First-principles data

Crystal & Symmetry & System & Theory & Remark & Result \\
\hline
CuAlSn$_{2}$As$_{4}$ (1 1 2) & I-42m & - & r2SCAN meta-GGA & on the As side of (112), nearest to As & ΔE‡_diss from H$_{2}$(g) (r²SCAN) 0.33 eV; H$_{2}$ dissociation TS energy (r2SCAN) 0.33 eV \\
Ba$_{2}$ThO$_{4}$ (0 1 0) & Pbam & - & r2SCAN meta-GGA & on (010), nearest to O and Th & ΔE‡_diss from H$_{2}$(g) (r²SCAN) 0.23 eV; r²SCAN barrier height ΔE‡ for dissociating adsorbed H$_{2}$ 0.35 eV; H$_{2}$ dissociation TS energy (r2SCAN) 0.23 eV \\
scandium monogermanide (0 1 0) & Cmcm & - & r2SCAN meta-GGA & on (010), next to Sc & ΔE‡_diss from H$_{2}$(g) (r²SCAN) 0.48 eV; r²SCAN barrier height ΔE‡ for dissociating adsorbed H$_{2}$ 0.70 eV; H$_{2}$ dissociation TS energy (r2SCAN) 0.48 eV; dissociative chemisorption energy of H$_{2}$ with fragments on neighbouring sites at the r²SCAN level -0.17 eV \\
Pd$_{8}$Au$_{7}$In$_{3}$ (3 3 1) & Cmmm & - & r2SCAN meta-GGA & on (331), with the saddle 0.05 eV below the gas & ΔE‡_diss from H$_{2}$(g) (r²SCAN) 0 eV \\
HfNiH$_{3}$ (0 2 1) & Cmcm & - & r2SCAN meta-GGA & on (021), nearest to Ni & ΔE‡_diss from H$_{2}$(g) (r²SCAN) 0.03 eV; r²SCAN barrier height ΔE‡ for dissociating adsorbed H$_{2}$ 0.21 eV; H$_{2}$ dissociation TS energy (r2SCAN) -0.01 eV; dissociative chemisorption energy of H$_{2}$ with fragments on neighbouring sites at the r²SCAN level -0.07 eV \\
Hf$_{3}$Hg$_{2}$N$_{2}$ (0001) & R-3m & - & r2SCAN meta-GGA & on (0001), next to Hg & ΔE‡_diss from H$_{2}$(g) (r²SCAN) 1.23 eV; H$_{2}$ dissociation TS energy (r2SCAN) 1.23 eV; dissociative chemisorption energy of H$_{2}$ with fragments on neighbouring sites at the r²SCAN level 0.64 eV \\
TiPt$_{2}$Cd (1 1 2) & I4/mmm & - & r2SCAN meta-GGA & on (112), with the saddle 0.02 eV below the gas & ΔE‡_diss from H$_{2}$(g) (r²SCAN) 0 eV \\
silver(I) fluoride (10-10) & P6$_{3}$/mmc & - & r2SCAN meta-GGA & on (10−10), next to Ag and F & ΔE‡_diss from H$_{2}$(g) (r²SCAN) 0.28 eV; r²SCAN barrier height ΔE‡ for dissociating adsorbed H$_{2}$ 0.40 eV; H$_{2}$ dissociation TS energy (r2SCAN) 0.28 eV; dissociative chemisorption energy of H$_{2}$ with fragments on neighbouring sites at the r²SCAN level -0.57 eV \\
LiRuGaSn (1 1 1) & F-43m & - & r2SCAN meta-GGA & on the second side of (111), nearest to Ru & ΔE‡_diss from H$_{2}$(g) (r²SCAN) 0.35 eV \\
PdPtB (1 1 0) & P2$_{1}$2$_{1}$2$_{1}$ & - & r2SCAN meta-GGA & on (110), with the saddle 0.59 eV below the gas & ΔE‡_diss from H$_{2}$(g) (r²SCAN) 0 eV \\
Ba2MnO4 & Pnma & (001) surface & r2SCAN meta-GGA & on (001), next to Ba and O & ΔE‡_diss from H$_{2}$(g) (r²SCAN) 0.97 eV; H$_{2}$ dissociation TS energy (r2SCAN) 0.97 eV \\
Ru$_{8}$PdZn$_{7}$Sb$_{8}$ (1 1 1) & Fm-3m & - & the study of a molecule's splitting in DFT (r2SCAN, on a path from the gas that only a learned potential relaxed) & on the Pd side of (111) & ΔE‡_diss from H$_{2}$(g) (r²SCAN) 0 eV \\
Li$_{3}$In$_{3}$Ga$_{2}$Nb$_{4}$O$_{8}$ (0001) & P3 & - & r2SCAN meta-GGA & on the In side of (0001), next to In & ΔE‡_diss from H$_{2}$(g) (r²SCAN) 1.6 eV; dissociative chemisorption energy of H$_{2}$ with fragments on neighbouring sites at the r²SCAN level 1.34 eV; H$_{2}$ dissociation TS energy (r2SCAN) 1.60 eV \\
Hf$_{5}$Hg$_{3}$N$_{3}$ (0001) & P3m1 & - & r2SCAN meta-GGA & on the first side of (0001), next to Hg & ΔE‡_diss from H$_{2}$(g) (r²SCAN) 1.14 eV; H$_{2}$ dissociation TS energy (r2SCAN) 1.14 eV; dissociative chemisorption energy of H$_{2}$ with fragments on neighbouring sites at the r²SCAN level 0.49 eV \\
LaTh$_{2}$SbTe$_{2}$ (01-12) & P-3m1 & - & r2SCAN meta-GGA & on (01−12), next to Th & ΔE‡_diss from H$_{2}$(g) (r²SCAN) 0.35 eV; r²SCAN barrier height ΔE‡ for dissociating adsorbed H$_{2}$ 0.55 eV; H$_{2}$ dissociation TS energy (r2SCAN) 0.35 eV; dissociative chemisorption energy of H$_{2}$ with fragments on neighbouring sites at the r²SCAN level -0.17 eV \\
Ba$_{2}$NbO$_{4}$ (0 0 1) & I4/mmm & - & r2SCAN meta-GGA & on (001), next to Ba and O & ΔE‡_diss from H$_{2}$(g) (r²SCAN) 0.25 eV; H$_{2}$ dissociation TS energy (r2SCAN) 0.25 eV; dissociative chemisorption energy of H$_{2}$ with fragments on neighbouring sites at the r²SCAN level 0.20 eV \\
ScSiSe & P4/nmm & (001) surface & r2SCAN meta-GGA & on (001), next to Sc and Se & ΔE‡_diss from H$_{2}$(g) (r²SCAN) 2.07 eV; H$_{2}$ dissociation TS energy (r2SCAN) 2.07 eV; dissociative chemisorption energy of H$_{2}$ with fragments on neighbouring sites at the r²SCAN level 1.88 eV \\
MgCoGa$_{2}$ (0 1 1) & Pnma & - & r2SCAN meta-GGA & on (011), nearest to Co and Mg & ΔE‡_diss from H$_{2}$(g) (r²SCAN) 0.39 eV; r²SCAN barrier height ΔE‡ for dissociating adsorbed H$_{2}$ 0.45 eV; H$_{2}$ dissociation TS energy (r2SCAN) 0.39 eV \\
Cu2ZrSe3 & C2/m & (20-1) surface & r2SCAN meta-GGA & on (20−1), nearest to Se and Zr & ΔE‡_diss from H$_{2}$(g) (r²SCAN) 1.55 eV \\
La$_{3}$Sb$_{2}$Se$_{3}$ (0 0 1) & P4/nmm & - & r2SCAN meta-GGA & on (001), next to La and Se & ΔE‡_diss from H$_{2}$(g) (r²SCAN) 1.92 eV; r²SCAN barrier height ΔE‡ for dissociating adsorbed H$_{2}$ 2.02 eV; H$_{2}$ dissociation TS energy (r2SCAN) 1.92 eV; dissociative chemisorption energy of H$_{2}$ with fragments on neighbouring sites at the r²SCAN level 1.91 eV \\
anti-ThCr2Si2-type La$_{2}$BiO$_{2}$ (1 0 3) & - & - & r2SCAN meta-GGA & on (103), next to Bi and La & ΔE‡_diss from H$_{2}$(g) (r²SCAN) 0.99 eV; H$_{2}$ dissociation TS energy (r2SCAN) 0.99 eV \\
Na$_{3}$Ca$_{2}$TaO$_{6}$ (1 0 3) & Fddd & - & r2SCAN meta-GGA & on (103), nearest to O & ΔE‡_diss from H$_{2}$(g) (r²SCAN) 0.05 eV; r²SCAN barrier height ΔE‡ for dissociating adsorbed H$_{2}$ 0.13 eV; H$_{2}$ dissociation TS energy (r2SCAN) 0.05 eV \\
Ba$_{5}$In$_{4}$Se$_{3}$ (0 0 1) & I4/mmm & - & r2SCAN meta-GGA & on the Ba side of (001), next to Ba and In & ΔE‡_diss from H$_{2}$(g) (r²SCAN) 0.68 eV; H$_{2}$ dissociation TS energy (r2SCAN) 0.68 eV; dissociative chemisorption energy of H$_{2}$ with fragments on neighbouring sites at the r²SCAN level 0.40 eV \\
K$_{6}$Bi$_{2}$O (11-20) & R-3 & - & r2SCAN meta-GGA & on (11−20), nearest to K & ΔE‡_diss from H$_{2}$(g) (r²SCAN) 0.02 eV \\